Crystal	System	Theory	Remark	Result
bare Ru(0001)	band of the scissor of CH2 bonded to C and S (one mode per cell) at the reacting site after the step EtSH → SEt* + H* (EtSH dissociates at a bond to H), 1.0 nm² cell	r2SCAN+rVV10	not checked against measurements; the product may have lower forms	IR intensity per cell from the dynamic dipole normal to the surface 0.8 km/mol
a shorted capacitor of polar (Pca21) Hf0.5Zr0.5O2 (001) between Mo(110) electrodes	8 cation planes thick, ordered alloy, at -1% biaxial strain, bcc Mo strained to fit the film, abrupt single-domain model, polarization counted from cubic fluorite	RPBE on r2SCAN+rVV10 geometries	the same calculation in r2SCAN+rVV10 missed its lab check; includes any change in the interface's bonding	electron barrier change ΔΦ_n upon polarization switching (away from the electrode minus toward it) 0.00 eV
CH2CCHCCH* → CHCCHCCH* + H* step on the Si-terminated PtSi(011) slab (axes b < a < c)	-	harmonic transition-state theory on optB88-vdW//rev-vdW-DF2	the same calculation in rev-vdW-DF2 missed its lab check on barriers	log10(k_f/s⁻¹) at 200 °C -4.3; log10(k_f/s⁻¹) at 300 °C -1.3; log10(k_f/s⁻¹) at 400 °C 0.8; common logarithm of the rate constant of the back reaction in s⁻¹ per site, at 300 °C and unit coverages 0.4; common logarithm of the reaction probability per molecule striking the surface from the gas at 300 °C 0.0
CH2CN* → CH2* + CN* on Si-terminated TaSi2(10-12)	-	harmonic transition-state theory on rev-vdW-DF2	this method missed its lab check on barriers; the surface itself rearranges	log10(k_f/s⁻¹) at 200 °C 8.7; log10(k_f/s⁻¹) at 300 °C 9.5; log10(k_f/s⁻¹) at 400 °C 10.1; common logarithm of the rate constant of the back reaction in s⁻¹ per site, at 300 °C and unit coverages 8.8
a shorted capacitor of wurtzite GaN (0001) between RuAl(110) electrodes	8 cation planes thick, CsCl-type RuAl strained to fit the film, abrupt single-domain model, planes counted from the interface that the polarization points away from	r2SCAN+rVV10	not checked against measurements; the electrode is strained by up to 7.6%	mean QTAIM charge of the cations in cation plane 1 1.59 e; mean QTAIM charge of the cations in cation plane 2 1.62 e; mean QTAIM charge of the cations in cation plane 3 1.62 e; mean QTAIM charge of the cations in cation plane 4 1.62 e; mean QTAIM charge of the cations in cation plane 5 1.62 e; mean QTAIM charge of the cations in cation plane 6 1.62 e
reaction Mo((CH3)3CN)2Cl2* + Si(CH3)3* → Mo((CH3)3CN)2Cl* + SiCl(CH3)3* on Mo(110)	-	rev-vdW-DF2	this method missed its lab check	activation barrier with respect to the separately adsorbed reactants 1.98 eV
aqueous Si(NHSiH3)(NH2)2-NHSiH3	before any attack on the bond shown by the dash	ωB97M-V/SMD//B3LYP-D4	-	Wiberg bond index of the Si–N bond to the leaving group 0.76; q_IAO(central Si) 1.74 e; IAO charge on the leaving N -1.20 e; HOMO energy level (E_HOMO) -9.360 eV; E(LUMO) (may correspond to a diffuse state) 0.837 eV
sixfold-coordinated site on ScF3(100)	reaction Sc* + F* + Hacac(g) → Sc(acac)* + HF(g) at a top Sc atom (originally bonded to 6 F), 1.62 nm² supercell	rev-vdW-DF2//r2SCAN+rVV10	not checked against measurements	ΔE of ligand uptake -0.73 eV
gaseous RhCl⁻	doublet, anion of: rhodium monochloride	ωB97X-D3(BJ)	-	Rh–Cl distance 2.327 Å
hydroxylated α-cristobalite SiO2(101) with 4.9 single silanols per nm²	reaction O-AlEt2* → O-AlHEt* + CH2=CH2 (β-hydride elimination; following O-H* + AlEt3 → O-AlEt2* + C2H6; the grafted Al is bonded to one O and one OH of the surface), 1.63 nm² supercell	rev-vdW-DF2//r2SCAN+rVV10	not checked against measurements	reaction energy with products at infinite separation 1.54 eV; reaction energy to the separated products at the best site found 1.23 eV; ΔE(ads. products), pre-desorption reaction energy 1.35 eV; desorption energy E_des (gaseous product) 0.19 eV
reaction Al(CH3)3* → Al(CH3)2* + CH3* on Al/Ni-terminated NiAl(110) precovered with 8.5 CO per nm²	supercell area of 0.94 nm²	optB88-vdW//rev-vdW-DF2	the same calculation in rev-vdW-DF2 missed its lab check on clean surfaces' barriers; it may split as it lands; the barrier may be far too high, as the top wasn't joined to the reactant; no saddle, as the path falls straight to the products	barrier along the proposed path, relative to the adsorbed reactant 0.25 eV
Ru(C2H5)Cl(CO)3* → RuCl(CO)3* + C2H5* on Al-terminated RuAl(100)	-	RPBE//rev-vdW-DF2	-	energy barrier for the surface reaction from the adsorbed initial state 0.64 eV
two-atom system of uncharged As and Pt in free space	state: lowest found, energy reference: free atoms	scalar-relativistic PBE0	not checked against measurements	interatomic potential at 0.35 Å 8830.5 eV; interatomic potential at 0.4 Å 6053.4 eV; interatomic potential at 0.45 Å 4273.9 eV; interatomic potential at 0.5 Å 3056.5 eV; interatomic potential at 0.6 Å 1598.9 eV; interatomic potential at 0.7 Å 894.7 eV
SiH3SiH2SiH2 on the mixed cobalt/silicon-terminated CoSi (100) surface	-	rev-vdW-DF2	this method missed its lab check; an adsorbate has partly split; some starts fell apart, so it may be short-lived	ΔE_form (ref. SiH4(g) and H2(g)) -3.41 eV
rutile SnO2(110) pre-fluorinated to 4.7 terminal and 4.7 bridging F per nm², with 0.8 HF per nm² subsequently adsorbed	reaction HF(g) → HF(surface, split or whole), 1.29 nm² supercell	RPBE//r2SCAN+rVV10	not checked against measurements; sensitive to the slab's thickness	mean differential reaction energy over the range from zero to this coverage -0.01 eV
InGaZnO4 in the amorphous state	O atom (of a hydroxyl; neighbours In at 2.19 Å (which has 6 O), In at 2.21 Å (5 O), In at 2.30 Å (5 O); H at 0.971 Å; 0.97 Å from the defect) at an O vacancy holding two H (charge +2; as one H on metal and a hydroxyl; the missing O was bonded to 2 Ga and 1 Zn; nearest metals Ga at 2.0 Å, Zn at 2.1 Å, Ga at 2.5 Å, Ga at 3.1 Å and In at 3.4 Å)	HSE06 on r2SCAN geometries	such values missed their lab check; a learned potential made the glass	¹⁷O quadrupole coupling constant (C_Q) -5.57 MHz; asymmetry parameter of the nuclear quadrupole interaction 0.40